Calculated properties

Calculations on (001)-oriented polar orthorhombic Hf0.5Zr0.5O2 (space group Pca2_1) between short-circuited (110)-oriented molybdenum electrodes (8 cation planes thick, ordered alloy, bcc Mo strained to fit the film, abrupt single-domain model, polarization counted from cubic fluorite, with 1 O removed for each outermost cation at its top interface, at the bottom electrode) with r²SCAN+rVV10 (remark: this method missed its lab check; includes any change in the interface's bonding) yield an n-type SBH difference between polarization states (away from minus toward the electrode) of -0.23 eV and an effective screening length λ_eff of -0.021 Å. With PBEsol with a finer k-mesh on r²SCAN+rVV10 geometries, we obtain for an MFM capacitor at 0 V (ferroelectric: Pca21 Hf0.5Zr0.5O2 (111), both electrodes: Pt (111)) (6 cation planes thick, ordered alloy, fcc Pt strained to fit the film, abrupt single-domain model, polarization counted from cubic fluorite, with Al in place of all the outermost cations and 1/2 O removed for each outermost cation at its top interface, at the top electrode) (remark: the same calculation in r2SCAN+rVV10 missed its lab check; an electrode reconstructed; includes any change in the interface's bonding) an n-type SBH difference between polarization states (away from minus toward the electrode) of -0.47 eV.